* Al0.45W0.32Hf0.23O2.095 glass: r²SCAN+rVV10 (remark: a learned potential made the glass) ρ 5.770 g/cm^3, Young's modulus of elasticity 82.511 GPa, average cation coordination 5.037, average nearest-neighbor bond length 1.893 Å, per-atom formation energy -2.901 eV/atom
* amorphous Nb55Ga45 oxide: r²SCAN+rVV10 (remark: a learned potential made the glass) specific heat capacity in the harmonic approximation at 100 K 0.205 J/g·K, specific heat capacity in the harmonic approximation at 150 K 0.305 J/g·K, specific heat capacity in the harmonic approximation at 200 K 0.383 J/g·K, specific heat capacity in the harmonic approximation at 250 K 0.441 J/g·K, specific heat capacity in the harmonic approximation at 300 K 0.486 J/g·K, specific heat capacity in the harmonic approximation at 400 K 0.545 J/g·K
* amorphous Ge49Sb7Se22Te22: r²SCAN+rVV10 (remark: a learned potential made the glass) ρ 5.23 g/cm^3
* amorphous As30Ge11Te59: r²SCAN+rVV10 (remark: a learned potential made the glass) specific heat capacity in the harmonic approximation at 100 K 0.182 J/g·K, specific heat capacity in the harmonic approximation at 150 K 0.208 J/g·K, specific heat capacity in the harmonic approximation at 200 K 0.219 J/g·K, specific heat capacity in the harmonic approximation at 250 K 0.225 J/g·K, specific heat capacity in the harmonic approximation at 300 K 0.228 J/g·K, specific heat capacity in the harmonic approximation at 400 K 0.231 J/g·K